compound	space group	case	functional	remark	result
C<sub>4</sub>O<sub>2</sub>N<sub>10</sub>	P2<sub>1</sub>/c	-	TASK	-	calculated band gap E<sub>g</sub> 3.36 eV
Sr4MoO6	R-3c	compare: mixture	LDA	-	DFT-LDA atomic volume 14.23 Å³/atom; energy of formation ΔE<sub>f</sub> (DFT-LDA) -2.883 eV atom⁻¹; largest magnetic moment on any atom from DFT-LDA 0.74 μ_B
InMn<sub>31</sub>N<sub>32</sub>	I4/mmm	-	r2SCAN	-	crystallographic density D<sub>x</sub> 6.29 g/cc; E<sub>compound</sub> − E<sub>competing</sub> phases 25 meV per atom; energy of cohesion 4.54 eV atom⁻¹; electronic DOS g(E<sub>F</sub>) 0.32 per eV per atom
γ-TaON	-	P<sub>i</sub> defect	r²SCAN, against HSE06's band edges	-	donor CTL below the CB minimum 0.55 eV; defect acceptor level above the valence band edge 2.83 eV; depth of the deepest CTL from the closest band edge 1.06 eV
Cu<sub>2</sub>AgPSe<sub>4</sub>	I-42m	-	HSE06	-	formation energy per atom -0.26 eV atom⁻¹
Cu<sub>2</sub>PtSc	P4/mmm	(100) slab	r2SCAN	perhaps lowered by a distortion	E<sub>surf</sub> 1.35 J/m2
Nb<sub>6</sub>InTe<sub>8</sub>	P-3	-	r2SCAN	-	formation energy per atom -0.51 eV atom⁻¹
2H-SiC	P63mc	-	DD-r²SCANH	-	DD-r2SCANH minimum direct gap minus fundamental gap 1.94 eV